Al2LaYO6 in R32, 1 + 1 superlattice
functional: PBEsol
atomic volume: 10.5 Å³/atom

WMoSe2Te2 in P3m1
functional: PET-MAD-S 1.6+D3(BJ) (machine-learned potential)
atomic volume: 22.8 Å³/atom

Hg2Zn2TeSSe2 in R3m, 2 + 2 superlattice
functional: SevenNet-l3i5 (machine-learned potential)
atomic volume: 27.6 Å³/atom

HfZrTi2Si2Ge2 in Pm, 2 + 2 superlattice
functional: PBEsol
atomic volume: 16.3 Å³/atom

VNbCN in Pm
functional: PBEsol
atomic volume: 9.8 Å³/atom

ordered TaMo0.5W0.5N2 in P-6m2, 2 + 2 superlattice
functional: r2SCAN
atomic volume: 10.5 Å³/atom

ordered Mo0.5W0.5N in P-3m1, 3 + 3 superlattice
functional: PET-OMat-S (machine-learned potential)
atomic volume: 10.1 Å³/atom

ordered Ga0.5Al0.5P in P-4m2
functional: MACE-MPA-0+D3(BJ) (machine-learned potential)
atomic volume: 20.2 Å³/atom

CdHgZnSe3 in P3m1
functional: Stillinger-Weber (force field)
atomic volume: 26.0 Å³/atom

Hg2SSe in P3m1
functional: PBEsol
atomic volume: 27.3 Å³/atom

PbGeSn2S2Se2 in P4/mmm, 2 + 2 superlattice
functional: PET-OMat-S (machine-learned potential)
atomic volume: 25.9 Å³/atom

Zn6SSe5 in Cm
functional: PET-OMat-S (machine-learned potential)
atomic volume: 23.0 Å³/atom